Simulation summary

[MACE-MPA-0 (machine-learned potential)] TaCu3 (P-6m2): bulk modulus K = 116 GPa
[r²SCAN] Ca2CrMoO8 (I-4m2): average volume per atom = 14.4 Å^3/atom
[r²SCAN+D3(BJ)-ATM] V2RhSi2 (P4/mbm), lattice fixed to that of Ti2RhSi2: total magnetic moment per atom = 0.59 μB per atom
[PBEsol] Mg4SnSiO8 (I-4) (remark: doubtful): harmonic average of the effective mass of holes over crystal directions = 3.450 m_e
[PBEsol] AgIrCuAl3 (P2/m): bulk modulus K = 123 GPa
[PBEsol] NbRuSb half-Heusler: average volume per atom = 19.2 Å^3/atom
[r²SCAN+D3(BJ)] VTe4 (C2/c): mean radius of the first coordination shell around the tellurium site = 2.687 angstrom
[SevenNet-0 (machine-learned potential)] CaAg2GeS4 (I222): average volume per atom = 22.3 Å^3/atom
[HSE06] delafossite YCuO2 (R-3m), -2% uniaxial strain along [11-20]: calculated band-gap energy = 3.86 eV [lab value: unstrained YCuO2 (phase not stated): optical gap 3.5 eV]
[PET-OMat-S (machine-learned potential)] MoTa2V3C3 (P3m1): average volume per atom = 12.2 Å^3/atom
[HSE06] Zn2Cd4SeTe5 (P3m1), +3% biaxial strain in (0001), no Poisson relaxation: calculated minimum direct energy gap = 1.265 eV, E_strained − E_unstrained = 16.80 meV atom⁻¹, mean in-plane stress (negative in compression) = 2.615 GPa
[r²SCAN] Fe3Al2Ge (P-3m1), on the lattice of Fe3Al2Si: total magnetic moment per atom = 0.17 μB per atom